First-principles data

According to DFT-PBEsol, Cd5ZnS4TeSe [Pm] has a directionally averaged hole effective mass (harmonic mean) of 0.233 mₑ.
According to PET-OMat-S (machine-learned potential), CdTiCl6 [R-3] has a K_0 of 19 GPa.
According to PET-OMat-S (machine-learned potential), Zr3Ta3Si4 [Amm2] has an E_f of -0.8 eV/atom.
According to rVV10, C8H4I2O2 [C2/c] has an electron effective mass of 1.27 mₑ.
According to PET-OMat-S (machine-learned potential), AuNi2InSb [P3m1] has an E_f of -0.2 eV/atom.
According to MACE-MPA-0 (machine-learned potential), L10 NiFe [P4/mmm] (-1.5% strain applied along the [100] axis) (remark: not the ground state) has an energy relative to the unstrained structure of 2.157 meV/atom and a uniaxial stress (tension positive) of -4.131 GPa.
At the r2SCAN+D3(BJ) level, FeCl2F6 [R-3] (at 1.5 GPa) shows a cell length a of 7.070 Å, a c lattice constant of 8.653 Å, a ρ_calc of 3.202 g cm⁻³, an average distance from each atom to its closest neighbor of 1.787 Å, a minimum first-shell coordination distance d_min of Cl of 1.890 Å and a longest Cl bond length in the first coordination shell of 1.890 Å.
According to DFT-PBEsol, MgMnCo2 [R-3m] (remark: doubtful) has an E_f of 0.2 eV/atom.
At the DFT-PBEsol level, Mg4PbSiO8 [P3m1] shows a photon energy at which the absorption coefficient reaches 10 μm⁻¹ of 2.763 eV, a power reflection coefficient at 589 nm of 15.23 %, an index of refraction n for 589 nm light of 2.276, an imaginary refractive index (589 nm) of 0.082, an index of refraction n for 193 nm light of 2.201 and an imaginary refractive index (193 nm) of 0.605.
At the SevenNet-l3i5 (machine-learned potential) level, SrS3 [Aea2] (+2.4% biaxial strain in the (001) plane, other dimensions held) (remark: doubtful: it relaxed to a cell whose proportions differ from the given one's by over 8%) shows an energy relative to the unstrained structure of 5.658 meV/atom and a direction-averaged in-plane stress σ_ip (positive for tension) of 1.381 GPa.
According to SevenNet-0 (machine-learned potential), CaUSi4 [C2/c] has a cell volume per atom of 19 Å^3/atom.
According to DFT-r2SCAN, MgCdTe2 [P4/mmm] has a cell volume per atom of 27 Å^3/atom.